Computed values

rev-vdW-DF2//r²SCAN+rVV10 run on hydrogen-passivated (2×1) reconstruction of the germanium (001) surface, outside the reaction site, reaction GeH3* + H* → GeH2* + H2(g) (elimination from an adsorbed fragment; the group's H leaves with the other site's H) at neighbouring atoms of two dimers in one row (Ge-GeH3 and Ge-H), 2.56 nm² supercell (remark: not checked against measurements) finished: reaction energy (to the separated products) = 0.65 eV, reaction energy (to the adsorbed products, before desorption) = 1.75 eV
rev-vdW-DF2 run on the reaction cyclo[C(CCH)CCHCHCHCH]* → cyclo[C(C)CCHCHCHCH]* + CH* on Ru(10-15) (remark: not checked against measurements) finished: reaction energy (each species adsorbed separately) = -0.31 eV
ωB97M-V//r²SCAN+rVV10 run on a-HfO2 with an OH site density of 6.7 sites/nm², reaction HfCl4 → HfCl3* + Cl* at a full inhibitor layer of butanethiol (bound by BuSH + OH* → C4H9S* + H2O; 3.3 per nm²), surface cell area 1.19 nm² (remark: not checked against measurements; one patch of a glass that a learned potential made) finished: reaction energy (from the separated reactants to the adsorbed products) = -1.09 eV
r²SCAN+rVV10//rev-vdW-DF2 run on reaction Ti(Cp)* → Ti* + (Cp)* on Si-terminated C49-TiSi2(021) (axes a < c < b) (remark: this method puts whole depositions too far uphill) finished: reaction energy (each species adsorbed separately) = 2.03 eV
optB88-vdW//rev-vdW-DF2 run on the reaction Mo(PhEt)2* + O* → Mo(PhEt)* + cyclo[C(CH2CH3)CHCH(O)CHCHCH]* on Mo(111), PhEt: ethylbenzene (remark: this method puts whole depositions too far uphill) finished: reaction energy (each species adsorbed separately) = -2.34 eV
rev-vdW-DF2 run on Mo(NH3)F2(ad) → Mo(NH2)(HF)F(ad) step on the Mo/N termination of β-Mo2N(001) (remark: this method puts whole depositions too far uphill) finished: reaction energy (each species adsorbed separately) = 0.90 eV
optB88-vdW//rev-vdW-DF2 run on CH3CH(CH3)NH2* dissociation to CH3CH(CH3)NH* + H* on the NiSi(111) surface exposing both Ni and Si (remark: not checked against measurements) finished: reaction energy (each species adsorbed separately) = -0.41 eV
r²SCAN+rVV10//rev-vdW-DF2 run on IrI2* -> IrI* + I* on IrSi(011) with Si termination, in the b < a < c setting (remark: this method puts whole depositions too far uphill) finished: reaction energy (each species adsorbed separately) = 0.09 eV
rev-vdW-DF2 run on Al(C2H5)F2* → AlF2* + C2H5* on Al-terminated Al3Ti(110) (remark: this method puts whole depositions too far uphill) finished: reaction energy (each species adsorbed separately) = 0.52 eV
rev-vdW-DF2 run on MoOCl3_ads → MoOCl2_ads + Cl_ads on silicon-terminated Mo3Si(110) (remark: this method puts whole depositions too far uphill) finished: reaction energy (each species adsorbed separately) = -0.19 eV
PBE0-D3(BJ) on r²SCAN+rVV10 geometries run on organosilicate glass (SiCOH) with two methyl groups to three Si (modelled as Si27C18O45H54), reaction Si-CH3 + NH3 → Si-NH2 + CH4 of one molecule with one Si-CH3 bond, at one 1.83 Å bond picked for a low transition state, with the attacked Si bonded to 3 O and 1 C, and the leaving C to 3 H and 1 Si at angles of 110°, 110° and 112° to the bond (remark: the same calculation in r2SCAN+rVV10 missed its lab check on reaction energies; the glass is a bond-switching model) finished: reaction energy (from the free gas and the empty glass, with the by-product removed to the gas, negative if favourable) = -0.67 eV
rev-vdW-DF2 run on SiH2F(a) → SiHF(a) + H(a) on the Rh(211) facet (remark: not checked against measurements; a bond is so stretched that an adsorbate may be little more than its pieces) finished: reaction energy (each species adsorbed separately) = -0.77 eV
r²SCAN+rVV10 run on AlN with an amorphous structure, reaction Al-N + HF → Al-F + H-N of one molecule with one Al-N bond, one representative bond of length 1.99 Å between the attacked Al (bound to 4 N) and the departing N (bound to 4 Al, at 102°, 103° and 126° to the bond) (remark: this method missed its lab check on reaction energies; a learned potential made the glass; other bonds change too; the search is unsure in glasses with a metal; the molecule falls apart with no barrier) finished: reaction energy (from the free gas and the empty glass, negative if favourable) = -0.56 eV
optB88-vdW//rev-vdW-DF2 run on CCHCHC* dissociation to 2 CHC* on the N/Ti termination of TiN(100) (remark: not checked against measurements) finished: reaction energy (each species adsorbed separately) = 0.82 eV
rev-vdW-DF2//r²SCAN+rVV10 run on amorphous SiO2 with 4.1 OH per nm², carrying the product of O-H* + Ru(PhEt)(Et-chd) → O-Ru(PhEt)(Et-chd·H)*, reaction Ru(PhEt)(Et-chd·H)* + H2 → RuH(PhEt)(Et-chd·H)* + H* (with that H on an atom that held the fragment), 1.45 nm² cell (remark: not checked against measurements; a product has no bond to the surface, and might desorb; one patch of a glass that a learned potential made; other bonds change too; the precursor's own reaction is doubtful; the slab has a lower form) finished: reaction energy (from the separated reactants to the adsorbed products) = -0.32 eV
rev-vdW-DF2 run on conversion of CH* + O* to OH* + C* on the Ir(211) slab (remark: not checked against measurements) finished: reaction energy (each species adsorbed separately) = 0.34 eV